Calculated properties

[LDA] Be2SSe (I-42d): volume = 15 A^3/atom